Simulation summary

InGaAl5P7 (R3m) was studied in r²SCAN, where its bulk modulus equals 86 GPa.
Ta2NbB6 (R-3m) was studied in PET-OMat-S (machine-learned potential), where its bulk modulus equals 287 GPa.
Y3InAlN5 (R3m) was studied in PET-OMat-S (machine-learned potential), where its bulk modulus equals 162 GPa.
Within MACE-MPA-0 (machine-learned potential), MoIr2Co (Amm2) is found to have a bulk modulus of 321 GPa.
Within MACE-MPA-0 (machine-learned potential), MnFe4Co2Pd (P42/mmc) is found to have a bulk modulus of 168 GPa.
Within PET-MAD-S 1.6 (machine-learned potential), HfZrAg8 (C2/m) is found to have a bulk modulus of 105 GPa.
Zr2NbMn2 (Immm) was studied in r²SCAN, where its bulk modulus equals 156 GPa.
Within HSE, Fr2NiH4 (I4/mmm) (in the unit cell of Fr2PtH4) is found to have a bulk modulus of 9 GPa.